a-SiO2 (4.1 OH/nm²), reaction O-H* + Ru(chd)(CO)3 → O-Ru(CO)3(chd·H)* (Ru(chd)(CO)3 = tricarbonyl(1,3-cyclohexadiene)ruthenium), 1.45 nm² cell / rev-vdW-DF2//r²SCAN+rVV10 (remark: r2SCAN+rVV10 missed its lab check on barriers; an approximate top, which may be no true saddle; one patch of a glass that a learned potential made; the slab has a lower form) / barrier height measured from the adsorbed state: 0.77 eV / TS energy relative to separated reactants: -0.04 eV
Si(100)-(2×1), with one H on each dimer atom, etch step (*Si)2SiF2 + H2O(g) → (*Si)SiF2(OH) + *SiH (H2O breaking the Si-Si back bond; once the site has reacted with 1 HF), 1.18 nm² cell / RPBE//r²SCAN+rVV10 (remark: r2SCAN+rVV10 missed its lab check on barriers) / barrier height measured from the adsorbed state: 1.29 eV / TS energy relative to separated reactants: 1.46 eV / reverse reaction barrier: 1.72 eV / overall activation barrier (maximum energy increase from any state to a subsequent one): 1.46 eV